Simulation summary

C18H12 [C2/c], at p = 2 GPa | HISS | electron effective mass m* 0.92 m0
MnTe2 [Cmce], +1.6% biaxial strain in (001), no Poisson relaxation | DFT-HSE06 | net spin moment 1.0 μ_B/atom
Tl4WO5 [I4] | DFT-r2SCAN (remark: doubtful) | direction-averaged hole mass mh (harmonic mean) 0.728 m0
Ti2Ta5 [I4/mmm] | DFT-r2SCAN | volume 18 Å^3/atom
V2NbCo3 [P4/mmm] | DFT-r2SCAN (remark: doubtful: it relaxed to a cell whose proportions differ from the given one's by over 8%) | net spin moment 1.0 μ_B/atom
Hf2PtS2Se4 [Cm], -1% uniaxial strain along [001] | GW (G₀W₀@PBEsol) | calculated min. direct gap 1.581 eV
IrCoAl2 [P4/mmm], ε_biax = +2% in the (001) plane | DFT-PBEsol | net spin moment 0.1 μ_B/atom
MgIn2AlSn2 [Ibam] | DFT-HSE06 (remark: doubtful: it includes the strain energy of another functional's geometry) | ΔEf 0.0 eV per atom
ordered Hf0.5Ti0.5S2 [C2/m] | HSE06+D3(BJ) | calculated min. direct gap 1.131 eV
CuInGe2O6 [R3] | MACE-MPA-0 (machine-learned potential) | second-order elastic constant C44 36.93 GPa | Hill-averaged Poisson ratio 0.315 | aggregate compressional wave velocity VP 5.811 km s⁻¹ | aggregate shear-wave velocity VS 3.019 km s⁻¹ | elastic Debye temperature θD 449.4 K
NbRhPtPd [P4mm] | DFT-PBEsol | density of states N(E) averaged over approximately EF ± 0.4 eV 0.908 states/eV per atom
Pb3ZnTe4 [R-3m] | GFN1-xTB (tight binding) | B0 78 GPa
SnGe4S3Te2 [R3m], +1.6% biaxial strain in the (0001) plane | DFT (LDA) | E_strained − E_unstrained 3.763 meV atom⁻¹ | mean in-plane stress σ∥ (positive = tensile) 1.620 GPa
Cd4MnS4Se [I-4], spins alternating (110) planes | DFT-HSE06 | maximum atom-resolved spin moment 4.465 μB
C12H14MnN4O14 [P-1] | PBE0-1/3 | maximum atom-resolved spin moment 4.533 μB
CS2 [P63/mmc], at 1.5 GPa | SCAN | density of states N(E) averaged over approximately EF ± 0.2 eV 0.563 states/eV per atom